DFT results

Q: What does PBEsol ΔSCF on r²SCAN+rVV10 geometries give for an N atom (bonded to 3 H, and to Ga of the surface; donating an H bond to N) of intact adsorbed NH3 on bare GaN(10-10) (coverage 1.01 per nm²) (remark: not checked against measurements)?
A: The E_B(N 1s) − E_B(N 1s of N bonded to 3 H in gas-phase NH3) is 0.12 eV.

Task: estimate the PBEsol ΔSCF on HSE06 geometries result for an N atom (bonded to 3 Si at 1.69 to 2.08 Å; 2.3 Å from the defect's centre; 3.1 Å into the amorphous Si3N4 from the interface at the N face (000-1) of GaN) at interstitial H (charge -1; 1.0 Å into the amorphous Si3N4 from the interface at the N face (000-1) of GaN) in a stack of Si3N4/GaN structure with polar interfaces (remark: atoms' shifts narrowly missed their lab check; one small model of the interface).
Answer: N 1s binding energy shift with respect to the same atom without the defect -1.55 eV, initial-state contribution to the N 1s core-level shift relative to the same atom without the defect -1.59 eV and N 1s chemical shift due to final-state effects, relative to the same atom in the defect-free system 0.04 eV

Q: What does PBEsol ΔSCF on r²SCAN+rVV10 geometries give for an N atom (in a molecule with no bond to the surface; bonded to 2 C and Ta; N-C 1.45 Å, N-Ta 1.98 Å) of intact adsorbed Ta(NMe2)5 on H-terminated Si(100)-(2×1) (one H per dimer atom) (surface concentration Γ = 0.85 nm⁻²) (remark: not checked against measurements)?
A: The core-level N 1s binding-energy shift (relative to N bonded to 2 C and Ta in gaseous Ta(NMe2)5, 1.45, 1.45 and 1.98 Å from its heavy neighbours) is -0.67 eV.

Task: estimate the HSE06 ΔSCF on r²SCAN+rVV10 geometries result for an N atom (in C4H12NSi; bonded to 2 C and Si, and to Al of the surface) of the adsorbed product of the step O-H* + SiH2(NEt2)2 → O-SiH2(NEt2)* + HNEt2 on chlorinated α-Al2O3(0001), with 5.1 terminal Cl and 5.1 bridging OH per nm² (surface concentration Γ = 0.73 nm⁻²) (remark: not checked against measurements; the product may have lower forms).
Answer: ΔBE(N 1s) relative to N bonded to 2 C and Si in vapor-phase SiH2(NEt2)2 1.84 eV

Q: What does PBEsol ΔSCF on HSE06 geometries give for an N atom (bonded to 3 Si at 1.69 to 1.77 Å; 3.5 Å from the defect's centre; 0.7 Å into the amorphous Si3N4 from the interface) at an N vacancy (charge +1; 1.2 Å into the amorphous Si3N4 from the interface) in a stack of Si3N4 film on the Si(111) substrate (remark: atoms' shifts narrowly missed their lab check; one small model of the interface; atoms move off their sites)?
A: The N 1s core-level shift with respect to the mean binding energy in the interior of a-Si3N4 without the defect is 0.18 eV, the N 1s ΔBE (initial-state part, ref. mean BE inside a-Si3N4 without the defect) is 0.66 eV and the screening contribution to the N 1s binding-energy shift with respect to the average inside the a-Si3N4 without the defect is -0.48 eV.

Q: What does HSE06 ΔSCF on r²SCAN+rVV10 geometries give for an N atom (in a molecule with no bond to the surface; bonded to H and 2 C) of intact adsorbed imidazole on low-cristobalite SiO2 (101) facet carrying trimethylsilyloxy groups at 2.4/nm² and OH at 2.4/nm² (surface concentration Γ = 0.61 nm⁻²) (remark: not checked against measurements; one of several forms of this termination)?
A: The core-level N 1s binding-energy shift (relative to N bonded to H and 2 C in gaseous imidazole) is -0.75 eV.

Q: What does r²SCAN ΔSCF on r²SCAN+rVV10 geometries give for an N atom (bonded to 2 H and C, and to Hf of the surface; donating an H bond to O) of intact adsorbed aniline on fluorinated monoclinic HfO2(001), with 7.6 bridging F per nm² (coverage 0.95 per nm²) (remark: not checked against measurements; one of several forms of this termination; the surface is metastable, as it has a lower form)?
A: The N 1s CLS vs. N bonded to 2 H and C in gaseous benzenamine is 0.62 eV, the initial-state part of the N 1s shift (relative to N bonded to 2 H and C in gaseous aniline) is 1.91 eV and the final-state (screening) part of the N 1s shift (relative to N bonded to 2 H and C in gaseous aniline) is -1.29 eV.

Q: What does r²SCAN ΔSCF give for N on O's site next to Ti on Ga's site in β-Ga2O3 in C2/m (charge 0, on the O site with 3 Ga at 1.84 to 1.94 Å and the Ga site with 6 O at 1.94 to 2.07 Å, atom: N with 1 Ti at 1.80 Å and 2 Ga at 1.85 Å, part of the defect) (remark: such values missed their lab check)?
A: The N 1s BE shift referenced to the nitrogen-on-oxygen defect with charge -1 is 0.50 eV, the initial-state N 1s binding-energy shift with respect to the N_O defect with charge -1 is 0.58 eV and the final-state contribution to the N 1s core-level shift relative to N on the O site in charge state -1 is -0.08 eV.

Q: What does PBEsol ΔSCF on r²SCAN+rVV10 geometries give for an N atom (in C6H18HfN3; bonded to 2 C and Hf; one of 2 alike) of the adsorbed product of the step O-H* + Hf(NMe2)4 → O-Hf(NMe2)3* + HNMe2 on hydroxylated (001) surface of monoclinic ZrO2 with 7.5 bridging OH groups per nm² (surface concentration Γ = 0.93 nm⁻²) (remark: not checked against measurements; the product may have lower forms)?
A: The core-level shift (CLS) of N 1s referenced to the N atom with 2 C and one Hf as nearest neighbors in an isolated Hf(NMe2)4 molecule is -0.68 eV.